Simulation summary

Q: What does PBE+D2 give for CdI2-type stannic selenide?
A: The calculated energy band gap is 0.32 eV.
As measured, it has a band gap of 1.03 eV (CdI2 type, single crystal, 77 K, indirect, forbidden transitions, phonon energy ignored, optical absorption edge).

Task: estimate the rev-vdW-DF2 result for TaPtSe₄ (P2/m) (remark: doubtful: it includes the strain energy of another functional's geometry).
Answer: formation energy -0.46 eV/atom

Task: estimate the vdW-DF-C09 result for Na₂InScF₆ (Fm3̄m) (remark: doubtful: it includes the strain energy of another functional's geometry).
Answer: formation energy -3.09 eV/atom

Q: What does PET-OMAD-S+D3(BJ) (machine-learned potential) give for cubic strontium titanium oxide (Pm3̄m)?
A: The lowest optical phonon frequency at Γ (imaginary shown as negative) is 70.79 cm^-1.

Task: estimate the PET-MAD-S 1.6 (machine-learned potential) result for HfWO₅ (I4mm) (remark: without LO-TO splitting).
Answer: highest Γ-point phonon frequency 1035 cm^-1

Task: estimate the PET-MAD-S 1.6+D3(BJ) (machine-learned potential) result for SnSiGe2 (P3m1) (+2.4% uniaxial strain along [11-20]).
Answer: lowest optical phonon frequency at Γ (imaginary shown as negative) 41.85 cm^-1

Q: What does DFT-PBEsol give for GeSi3 (Imm2) (+1% biaxial strain in the (010) plane)?
A: The calculated Eg (direct) is 0.500 eV.

Q: What does PET-OMat-S+D3(BJ) (machine-learned potential) give for Cs₆ZnSnTe₆ (Cm)?
A: The formation energy is -0.85 eV/atom.

Q: What does DFT-PBE give for Li₂TaPO₆ (R3)?
A: The directionally averaged hole effective mass (harmonic mean) is 2.241 m_e.

Task: estimate the DFT-PBEsol result for ordered Mg₀.₈Zn₀.₂O (I4/mmm).
Answer: formation energy -2.50 eV/atom

Task: estimate the PET-OMat-S (machine-learned potential) result for Zr5CN4 (I4/m).
Answer: elastic modulus C44 120.2 GPa, isotropic Poisson ratio (VRH) 0.248, polycrystalline longitudinal elastic wave velocity vl 7.734 km/s, transverse elastic wave velocity in the polycrystal 4.478 km/s and Debye temperature (elastic) 640.6 K

Q: What does DFT-PBE give for Pb₄Nb₂O₉ (P3̄m1)?
A: The cell length a is 5.884 Å, the length of lattice vector c is 8.210 Å, the density is 7.815 g/cm^3 and the average distance from each atom to its closest neighbor is 2.133 Å.